Simulation summary

| crystal | system | method | remark | log10 of the desorption rate constant in s⁻¹ at 300 °C | log10 of the desorption rate constant in s⁻¹ at 400 °C |
|---|---|---|---|---|---|
| AlH2(Me-amd) adsorbed on Al/Ni-terminated NiAl(110) | Me-amd: N,N'-dimethylacetamidinate | detailed balance with unit sticking on rev-vdW-DF2 | this method missed its lab check on binding energies | -1.2 | 1.5 |